GaInS₂ (R3m, no. 160), lattice fixed to that of InGaSe₂ by HSE06@PBE -> calculated smallest direct gap 1.035 eV
Ag2CdSn (P3m1), +3% biaxial strain in the (10-10) plane by r²SCAN+rVV10 -> density of states within about 0.2 eV of the Fermi level 0.333 states/eV per atom, mean Fermi velocity 9.737 10⁵ m/s
GeSe (germanium monoselenide), freestanding sheet, uniaxial strain εyy = +2%, y in-plane and ⊥ shortest lattice vector by r2SCAN meta-GGA -> ionization energy 4.32 eV
CdGeO3 (R-3c) by MACE-MPA-0 (machine-learned potential) (remark: without LO-TO splitting) -> top optical phonon 674 cm-1
Cs₂TeBrF₆ (Fm-3m, no. 225) by DFT-LDA -> density of states within about 0.2 eV of the Fermi level 0.402 states/eV per atom
Mg₇Li (P-6m2, no. 187), -0.5% (0001) biaxial strain by DFT (PBEsol) -> strain normal to the (0001) plane 0.241 %
AlGa₂Sb₃ (I-4m2, no. 119) by DFT (PBEsol) -> volume 28.8 Å³/atom
Pb₆SeTe₅ (C2/m, no. 12), +2.4% equibiaxial strain in (100), other strain components zero by DFT (PBEsol) -> mean electron mass 0.13 m_e